{"formula": "A-type lanthanum(III) oxide", "case": "Mn substitutional on La, global-minimum configuration found for each charge state", "xc": "DFT-HSE06", "remark": "the supercell may bias an open shell's anisotropy; not checked against measurements", "slope of the formation energy with tensile biaxial strain in the (001) plane (charge 0) [meV/%]": -12, "slope of the formation energy with tensile strain under uniaxial stress along [100] (charge 0, minimum over orientations) [meV/%]": -42, "slope of the formation energy with tensile strain under uniaxial stress along [100] (charge 0, maximum over orientations) [meV/%]": 20}
{"formula": "gaseous RuH⁺", "case": "quintet, cation of: ruthenium monohydride", "xc": "B2GP-PLYP-D3(BJ)//ωB97X-D3(BJ)", "remark": "the singlet is spin-contaminated, so the true gap may differ much; a ground state's spin is unsure", "electronic energy of the singlet relative to the quintet [eV]": 0.51}
{"formula": "single Na atom on S-deficient freestanding monolayer 1H-NbS2, one S atom removed from the top surface", "case": "as-landed position, atom supplied from below", "xc": "rev-vdW-DF2", "remark": "the same calculation in r2SCAN+rVV10 missed its lab check", "height above the sheet's mid-plane [Å]": -3.38}
{"formula": "aqueous reaction HF + H16Si10 (SMILES [SiH2]1[SiH]2[SiH2][SiH]3[SiH2][SiH]1[SiH2][SiH]([SiH2]2)[SiH2]3) → H17FSi10 (SMILES F[SiH]1[SiH2][SiH]2[SiH2][SiH]([SiH3])[SiH2][SiH]([SiH2]1)[SiH2]2)", "case": "non-ionized species at 1 mol·L⁻¹ in pure water, solvent not modeled explicitly", "xc": "LC-ωPBE-D3(BJ)/SMD//B3LYP-D4", "remark": "checked against only a few measurements; the continuum hydrates HF too weakly", "Gibbs energy of reaction at 25 °C [kJ/mol]": -38.6}
{"formula": "polar orthorhombic (Pca21) Hf0.5Zr0.5O2 with Ce on 25% of the cation sites", "case": "stress-free, one quasi-random Hf12Zr12Ce8O64 cell", "xc": "DFT-r2SCAN", "lattice constant a [Å]": 5.336, "lattice constant b [Å]": 5.167, "lattice constant c [Å]": 5.191}
{"formula": "pyrite copper disulphide", "case": "r2SCAN lattice parameters and atomic positions", "xc": "LAK", "product ρλ of resistivity and mean free path (constant mean free path) [×10⁻¹⁶ Ω m²]": 12.9}
{"formula": "CoSi2", "sg": "Fm-3m", "case": "Si migration by the vacancy mechanism, self-diffusion, rich limits set by the pure elements or spontaneous vacancies, ignoring other compounds", "xc": "RPBE on r2SCAN geometries", "remark": "the same calculation in r2SCAN missed its lab check; an upper bound; diffusion in real samples may be far faster", "activation energy of diffusion with equilibrium vacancies (Co-rich) [eV]": 3.06, "activation energy of diffusion with equilibrium vacancies (Si-rich) [eV]": 3.68}
{"formula": "Ta_3 cluster on a 1T-PtSe2 monolayer", "case": "lowest-energy configuration found, surface reaction allowed", "xc": "r2SCAN+rVV10", "remark": "an atom lies within the surface; it reacts with the surface, and a lower structure may well be missing", "shortest Ta-Ta distance within the cluster [Å]": 3.20, "shortest distance to a surface Se atom [Å]": 2.46, "net Bader charge on the cluster [e]": 5.15, "net Hirshfeld spin moment on the cluster [μB]": 0.0, "adhesion energy against the free cluster frozen in this shape (positive if bound) [eV]": 21.11}
{"formula": "the reaction MoO2(NH2)Cl2* → MoO2(HCl)(NH)Cl* on Mo/N-terminated β-Mo2N(001)", "xc": "rev-vdW-DF2", "N-H distance in the transition state (breaking bond) [Å]": 1.84, "Cl-H distance in the transition state (forming bond) [Å]": 1.35, "magnitude of the transition state's imaginary frequency (rigid slab) [cm-1]": 44, "net Bader charge on the adsorbate in the transition state [e]": -1.73, "zero-point correction to the forward barrier [eV]": -0.16}
{"formula": "amorphous HfO2 with 6.7 OH per nm²", "case": "Zr atom (bonded to 4 Cl, and to 2 O of the surface) of intact adsorbed ZrCl4, coverage 0.84 per nm²", "xc": "r2SCAN on r2SCAN+rVV10 geometries", "remark": "one small patch, and a learned potential made the glass; a bond of the surface opens", "Bader charge of Zr (ground state) [e]": 2.50, "Bader charge of Zr (with the core hole, counting its charge) [e]": 2.46, "adsorbate's gain of Bader electrons with the core hole (which overstates the charge transfer)": 0.43}
{"formula": "atomic Pt overlayer on Si-terminated PtSi(011), with axes b < a < c", "case": "periodic surface cell of 1.58 square nanometres", "xc": "rev-vdW-DF2", "remark": "not checked against measurements; lies above a mixture of thinner and denser layers in rev-vdW-DF2", "mean formation energy per adsorbate (2.5 per nm², against Pt(s)) [eV]": 0.22}
{"formula": "O-deficient site (V_O) with 2 F added, close to the a-Al2O3/a-In3GaZn2O8 interface", "case": "at a depth of 5.2 Å in amorphous Al2O3 from interface 1", "xc": "HISS", "remark": "one site in one model; a nearby site is lower; a lower state of another sort isn't counted; a lower structure may be missing; not checked against measurements", "binding energy (positive if bound) relative to 2 free F atoms (Fermi level at the VBM of amorphous In3GaZn2O8) [eV]": 3.99, "binding energy (positive if bound) relative to 2 free F atoms (Fermi level at mid-gap of amorphous In3GaZn2O8) [eV]": 7.17, "binding energy (positive if bound) relative to 2 free F atoms (Fermi level at the CBM of amorphous In3GaZn2O8) [eV]": 10.36}
{"formula": "gas-phase dissociation MeNHNH2 → N2H3 + CH3", "case": "parent molecule: methylhydrazine", "xc": "r2SCAN-D4//ωB97X-D3(BJ)", "remark": "not checked against measurements", "bond dissociation energy at 0 K [eV]": 2.39}
{"formula": "bare (111) face of copper", "case": "trichloro(cyclopentadienyl)hafnium adsorbed, 0.88 nm² periodic slab model", "xc": "r2SCAN+rVV10", "molecular adsorption energy (negative if bound) [eV]": -1.17}
{"formula": "transition state in the aqueous cleavage of the Ga-O bond of GaF2(H2O)-OGa(OH)2(H2O) (a cluster model of Ga2O3) by water", "case": "3 further explicit waters, in pure water, hydrolysis; at this point: Ga-O breaks", "xc": "ωB97M-V/SMD//B3LYP-D4", "Ga-O Wiberg bond order (bond to the leaving group)": 0.08, "intrinsic atomic orbital charge on the central Ga [e]": 1.42, "intrinsic atomic orbital charge on the leaving O [e]": -0.85}
{"formula": "tetragonal HfO2:Al,Ta (P42/nmc, 12.5% Al and 12.5% Ta relative to all cations)", "case": "zero stress, one Hf24Al4Ta4O64 special quasirandom structure (SQS)", "xc": "r2SCAN+rVV10", "remark": "the tetragonal cell is distorted, and is tetragonal only on average", "effective coordination number of Al": 4.5, "mean bond length of Al [Å]": 1.856, "effective coordination number of Hf": 6.3, "mean bond length of Hf [Å]": 2.109, "effective coordination number of Ta": 6.0, "mean bond length of Ta [Å]": 2.012}
{"formula": "a Si dangling bond (backed by two Si and one O) near the interface of SiO2 on Si(001) (model 3)", "case": "0.7 Å into the Si from interface 2, total charge 0, reaction: Si• + HF → Si-F + H", "xc": "HISS", "remark": "one path at one site in one model; the released atom ends up bonded, not free; not checked against measurements", "energy of the initial state relative to the neutral dangling bond alone and HF in the gas [eV]": 0.45, "energy of the final state relative to the neutral dangling bond alone and HF in the gas [eV]": -0.30, "reaction energy from separated reactants to separated products [eV]": 0.21}
{"formula": "polar orthorhombic (Pca21) Hf0.5Zr0.5O2", "case": "film orientation (111), biaxial strain +2%, one Hf16Zr16O64 SQS, switching path: uniform, polar ↔ spacer layer swap", "xc": "r2SCAN+rVV10", "remark": "not checked against measurements", "spontaneous polarization (half the charge switched along c) [μC/cm²]": 48.4, "spontaneous polarization (normal to the film) [μC/cm²]": 27.6}
{"formula": "adsorbate-free Ru (0001) facet", "case": "surface Ru atom (bonded to H and 9 Ru; level with the adsorbate-free surface's top heavy atom; one of 2 alike) beside reacted SiH2(NHtBu)2 (split into C8H21N2Si (on Ru) and H (on Ru)), surface coverage 0.63 nm⁻²", "xc": "r2SCAN+rVV10", "remark": "other products may be lower", "bond length Ru-H [Å]": 1.93, "shortest bond length Ru-Ru [Å]": 2.57, "longest bond length Ru-Ru [Å]": 2.74}
{"formula": "gas-phase ion-pair formation e⁻ + YCp3 → YCp2⁺ + Cp⁻ + e⁻", "xc": "PBE0-D3(BJ)//ωB97X-D3(BJ)", "remark": "not checked against measurements", "thermochemical threshold energy at 0 K [eV]": 6.93}
{"formula": "amorphous InGaZnO4 generated with a cooling rate of 3 K/ps", "case": "Ga atom (bonded to 4 O at 1.82 to 1.93 Å), no defects, quench #2", "xc": "HSE06 on r2SCAN geometries", "remark": "such values missed their lab check; a learned potential made the glass", "quadrupole coupling C_Q of ⁷¹Ga [MHz]": 16.3}
{"formula": "SiF2CH3 on Si-terminated RhSi(011) (MnP prototype, axes b < a < c)", "xc": "rev-vdW-DF2", "shortest bond from adsorbate Si to surface Rh [Å]": 2.31, "shortest bond from adsorbate Si to surface Si [Å]": 2.81, "shortest bond from adsorbate F to surface Si [Å]": 1.95, "C-H bond length within the adsorbate [Å]": 1.10, "C-Si bond length within the adsorbate [Å]": 1.86, "longest Si-F bond length within the adsorbate [Å]": 1.79}
{"formula": "aqueous Si-C bond scission in Si(OH)3-CH3 (low-k OSG cluster model) by 2 HF", "case": "microsolvated by 3 additional H2O, c(preassociated etchant) = 1 mol/L, associative path", "xc": "B3LYP-D4/C-PCM", "remark": "this method missed its lab check", "Gibbs energy rise at 25 °C (between the two points that set ωB97M-V's barrier) [kJ/mol]": 181.4}
{"formula": "the aqueous oxidation of the Si-Ge bond of SiH2(OH)-GeH3 (a cluster model of SiGe) by H2O2", "case": "3 further explicit waters, etchant at 1 mol/L, multistep oxidation", "xc": "ωB97M-V/SMD//B3LYP-D4", "remark": "this method missed its lab check; ωB97M-V's barriers for Ge and SiGe are far above those from measured etch rates", "gas-phase electronic part of the Gibbs energy barrier at 25 °C [kJ/mol]": -29.2, "continuum solvation part of the Gibbs energy barrier at 25 °C [kJ/mol]": 67.2, "zero-point part of the Gibbs energy barrier at 25 °C [kJ/mol]": 1.0, "thermal enthalpy part of the Gibbs energy barrier at 25 °C [kJ/mol]": -1.0, "entropic (-TΔS) part of the Gibbs energy barrier at 25 °C [kJ/mol]": 51.5}
{"formula": "a 4-atom Mo cluster on Ti(0001)", "case": "lowest form found, unreacted with the surface", "xc": "DFT-PBEsol", "remark": "the same calculation in r2SCAN+rVV10 missed its lab check; rests on an intact structure that is metastable against reacting with the surface; the program warned about an electronic state; the slab's magnetism may be an artefact", "energy per atom relative to the bulk metal [eV]": 0.94, "binding energy per atom against free atoms (positive if bound) [eV]": 6.18, "energy to split into adsorbed clusters of 2 and 2 atoms [eV]": 1.17}
{"formula": "O at the asymmetric 52.2° grain boundary (3 -4 0)/(2 -11 10) (Σ75) in fcc Ir", "case": "lowest arrangement found, 3.61 solute atoms per nm²", "xc": "r2SCAN + Landauer transport", "remark": "this method missed its lab check on pure metals' clean boundaries; the solute changed the boundary's structure", "specific resistance added to the clean boundary's [fΩ m²]": 0.098, "specific resistance [fΩ m²]": 0.684, "mean electron reflection probability (incident from the (3 -4 0) grain) [%]": 58.4, "mean electron reflection probability (incident from the (2 -11 10) grain) [%]": 57.8, "Landauer conductance per area [×10¹⁵ S/m²]": 0.8486}
{"formula": "5-layer stack of WS2 in AbA CaC BcB CaC AcA stacking", "case": "site letters run upward through the stack, cations lowercase and anions uppercase", "xc": "r2SCAN+rVV10", "remark": "not checked against measurements", "valence band maximum relative to the vacuum above (at Γ) [eV]": -5.336, "share of the valence band maximum on layer 1 from the bottom [%]": 10, "share of the valence band maximum on layer 2 from the bottom [%]": 30, "share of the valence band maximum on layer 3 from the bottom [%]": 32, "share of the valence band maximum on layer 4 from the bottom [%]": 22, "share of the valence band maximum on layer 5 from the bottom [%]": 5}
{"formula": "Ru(CH3C(O)CC(CH3)O)(acac)(CO)2 adsorbed on Al-terminated RuAl(100)", "case": "acac: acetylacetonate", "xc": "rev-vdW-DF2", "remark": "this method missed its lab check; a bond is so stretched that an adsorbate may be little more than its pieces", "formation energy (against Ru(s), CH4(g), H2O(g) and H2(g)) [eV]": 9.78}
{"formula": "cobalt monosilicide (CoSi)", "sg": "P213", "case": "free-standing wire, 0.43 nm across and running along [100],, 6 atoms per unit cell, composition Co3Si3, T = 300 K, transport along the wire axis", "xc": "RPBE on rescaled r2SCAN geometries", "remark": "not checked against measurements; partly reconstructed from the ideal cut; functionals differ widely on its moments", "ballistic conductance (Fermi level shifted by -0.2 eV) [G₀]": 1.62, "ballistic conductance (Fermi level shifted by -0.1 eV) [G₀]": 1.99, "ballistic conductance (Fermi level shifted by +0.1 eV) [G₀]": 2.22, "ballistic conductance (Fermi level shifted by +0.2 eV) [G₀]": 2.77}
{"formula": "wurtzite AlN(0001) capacitor with short-circuited Mo(110) electrodes", "case": "8 cation layers thick, bcc Mo strained to match the film, abrupt interfaces, single domain", "xc": "r2SCAN+rVV10", "remark": "not checked against measurements", "out-of-plane zero-field polarization of the structure in the film's middle (counted from the layered hexagonal structure) [μC/cm²]": 137.0, "electric displacement field in the film's middle [μC/cm²]": 138.5, "out-of-plane strain in the film's middle (relative to the bulk at the same in-plane lattice) [%]": 0.2, "mean out-of-plane polar cation-anion offset in the bulk [Å]": 0.59}
{"formula": "(2×1) Si(001) with H termination everywhere else", "case": "band of the antisymmetric deformation of GeH3 bonded to Si (one mode per cell) at the reacting site after the step Ge2H6(g) → GeH3* + GeH3* (at neighbouring atoms of two dimers in one row (bare Si and bare Ge)), slab model with a cell area of 2.4 nm²", "xc": "r2SCAN+rVV10", "remark": "the product may have lower forms", "harmonic wavenumber [cm-1]": 883, "harmonic wavenumber with D in place of H [cm-1]": 628}
{"formula": "Ag(111) (clean surface)", "case": "ordered monolayer of the carboxylic acid C9H18O2 (R-COOH → RCOO* + ½ H2, R = octyl)", "xc": "r2SCAN+rVV10 on rev-vdW-DF2 geometries", "remark": "this kind of calculation missed its lab check", "packing density with the lowest energy per molecule (out of 3.97, 4.63 and 5.56) [molecules/nm²]": 5.56}